| Crystal | Space group | System | Method | Remark | Result |
|---|---|---|---|---|---|
| Pca2₁ HfO₂ with 6.25% Si on the cation sites | - | film orientation (001), biaxial strain -2%, one Hf₃₀Si₂O₆₄ SQS, switching path: uniform, via tetragonal | DFT (PBEsol) | not checked against measurements; the tetragonal structure is distorted | energy barrier for polarization reversal 57.7 meV per formula unit; reaction energy of polarization switching, E_final − E_initial, without dopant rearrangement 10.2 meV per formula unit; ferroelectric polarization Ps along c, half of the total reversal 2P_s 52.7 μC/cm² |
| gas-phase silylation Cu(P(CH3)3)Cp + SiH4 → Cu(P(CH3)3)(SiH3) + CpH | - | - | transition-state theory with Eckart tunneling on PW6B95-D3(BJ)//ωB97X-D3(BJ) | not checked against measurements | decadic logarithm of the reaction rate constant in cm³ per molecule per second at 100 °C in the high-pressure limit -29.7; decadic logarithm of the reaction rate constant in cm³ per molecule per second at 200 °C in the high-pressure limit -26.3; decadic logarithm of the reaction rate constant in cm³ per molecule per second at 300 °C in the high-pressure limit -24.0; decadic logarithm of the reaction rate constant in cm³ per molecule per second at 400 °C in the high-pressure limit -22.4 |
| amorphous HfO2 with 6.7 OH per nm² | - | F atom (bonded to W, and to Hf of the surface) of intact adsorbed WF6, coverage 0.84 per nm² | r2SCAN+rVV10 | one small patch, and a learned potential made the glass; partly dissociated, with a bond stretched by over 18%; a bond of the surface opens | fluorine–tungsten bond length 2.18 Å; adsorbate–surface F–Hf bond length 2.13 Å; perpendicular height above the outermost heavy atom of the adsorbate-free substrate -1.8 Å |
| H2 adsorbed on Rh(111) precovered with 13.9 H per nm² | - | 1.01 nm² cell | RPBE//rev-vdW-DF2 | the same calculation in rev-vdW-DF2 missed its lab check on clean surfaces | adsorption energy ΔE_ads (exothermic negative) 0.08 eV |
| methylated amorphous SiO2 (a model of SiOCH), with 2.8 Si-CH3 and 1.4 OH per nm² | - | iodoethane adsorbed, 1.45 nm² cell | rev-vdW-DF2//r2SCAN+rVV10 | not checked against measurements; one patch of a glass that a learned potential made; the slab may have a lower form | adsorption energy for molecular (undissociated) adsorption, negative if favorable -0.53 eV |
| amorphous InGaZnO₄ with 6.9 OH groups/nm² | - | In atom (bonded to 3 C, and to O of the surface) of intact adsorbed InEt3, at a coverage of 0.86/nm² | HSE06 ΔSCF on r2SCAN+rVV10 geometries | its lab check passed, but had no case like this; one small patch, and a learned potential made the glass; the surface is metastable, as it has a lower form; its calibration, in a metal, may not carry over | In 3d5/2 core-electron binding energy (CEBE) from the adsorbate-free substrate's vacuum level on a scale anchored to one measured line 448.40 eV |
| 2D In₂S₃ monolayer of the α-In₂Se₃ structure type | - | at +1% biaxial strain, uniform polarization reversal at fixed lattice, starting with the fourfold metal below and sixfold above, s is the path length over all atoms | r2SCAN+rVV10 | not checked against measurements | energy relative to the start at s = 2.17 Å 5.9 meV per 5-atom cell; energy relative to the start at s = 2.45 Å 3.6 meV per 5-atom cell |
| gallium arsenide | F-43m, no. 216 | Cu_Ga at the As core of the 30° Shockley partial dislocation, Burgers vector 1/6⟨112⟩, line along ⟨110⟩, glide plane (111), core structure: glide set, with its core atoms paired along the line, one defect per 16.0 Å of line | r2SCAN meta-GGA | this method missed its lab check in Si | binding energy to the dislocation in charge state 0 (positive = attractive) 0.84 eV |